Simulation summary

Calculations on an ordered monolayer of the amine C10H6F17N (R-NH2 → RNH2*, R = 1H,1H,2H,2H-perfluorodecyl) on clean Al(111) single-crystal surface with r2SCAN+rVV10 on rev-vdW-DF2 geometries (remark: this kind of calculation missed its lab check) yield a most favourable monolayer density in terms of energy per molecule (of 2.42, 2.9 and 3.63) of 2.42 molecules/nm².

With r2SCAN+rVV10 on rev-vdW-DF2 geometries, we obtain for an ordered monolayer of the amine C6H7N (R-NH2 → RNH2*, R = phenyl) on bare monoclinic ZrO2(001) (remark: this kind of calculation missed its lab check; at one density or more, includes a rearrangement of the surface) a most favorable packing density by energy per molecule (2.48 or 3.73) of 2.48 molecules/nm².

Calculations on an ordered monolayer of the amine C18H39N (R-NH2 → RNH2*, R = octadecyl) on bare tetragonal SrTiO3(001), SrO-ended with r2SCAN+rVV10 on rev-vdW-DF2 geometries (remark: this kind of calculation missed its lab check) yield a most favorable packing density by energy per molecule (3.3 or 4.95) of 4.95 molecules/nm².

Calculations on an ordered monolayer of the carboxylic acid C12H22O2 (R-COOH → RCOO* + ½ H2, R = undec-10-enyl) on pristine (110) face of NiAl with r2SCAN+rVV10 on rev-vdW-DF2 geometries (remark: this kind of calculation missed its lab check) yield a most favorable packing density by energy per molecule (3.46 or 4.33) of 4.33 molecules/nm².